PET-OMAD-S (machine-learned potential) gives V6PdPt [Pm-3] (1 + 1 superlattice) an average volume per atom of 13.4 Å3/atom.
r²SCAN+SOC predicts that PtPdMo [Cmmm, No. 65] (periodic 1/1 multilayer) has an electronic DOS in a window of about ±0.4 eV centered on the Fermi energy of 0.712 states/eV per atom.
PET-OMat-S (machine-learned potential) gives HfTiNb4 [Amm2] (1 + 1 superlattice) a ΘD (elastic) of 189.6 K.
rVV10 gives WZrSe4 [R3m, No. 160] (periodic 1/1 multilayer) a bulk modulus K of 44 GPa.
HSE12s predicts that a two-dimensional crystal of Sb2S2Te (2L, parallel orientation, S eclipsing S) has an electron affinity χ of 4.75 eV.
HISS predicts that Ag2Zn2FeHf [Imm2, No. 44] (periodic 1/1 multilayer) has a net magnetization of 0.35 μB/atom.
SOGGA11 gives HgZnAg2Pd4 [P4/mmm, No. 123] (periodic 1/1 multilayer) an electronic DOS in a window of about ±0.4 eV centered on the Fermi energy of 0.297 states/eV per atom.
GGA-PBEsol predicts that Mo3Cr3Ge2 [R-3, No. 148] (periodic 2/2 multilayer) has a computed energy gap of 0.00 eV.
B3LYP predicts that Ge2InGaBi2Se2 [P3m1] (2 + 2 superlattice) (remark: doubtful: the result may owe much to the strain of another method's geometry) has a computed energy gap of 1.01 eV.
PET-OMAD-S (machine-learned potential) predicts that SnAg2AsSe4 [P1, No. 1] has a formation energy of -0.17 eV per atom.
HISS predicts that TaZrSiGe3 [Pmm2, No. 25] (periodic 2/2 multilayer) has an average volume per atom of 16.4 Å3/atom.
r²SCAN+D3(BJ) gives Ti2ZrHfSe2Te6 [Pm, No. 6] (periodic 2/2 multilayer) an average volume per atom of 27.7 Å3/atom.